DFT results

1. TiSi2 (Cmcm), B trapped at a vacancy of Si, the lowest of the inequivalent Si sites: DFT-r2SCAN (remark: not checked against measurements) log10 of the vacancy-to-host-atom ratio at which half of the boron is trapped at 100 °C -37.4, log10 of the vacancy-to-host-atom ratio at which half of the boron is trapped at 400 °C -21.2, log10 of the vacancy-to-host-atom ratio at which half of the boron is trapped at 800 °C -13.7
2. niobium carbide (NbC) (Fm-3m), V_C–B complex: RPBE on rescaled r²SCAN geometries (remark: not checked against measurements) log10 of the vacancy-to-host-atom ratio at which half of the boron is trapped at 100 °C -39.9, log10 of the vacancy-to-host-atom ratio at which half of the boron is trapped at 400 °C -21.9, log10 of the vacancy-to-host-atom ratio at which half of the boron is trapped at 800 °C -13.6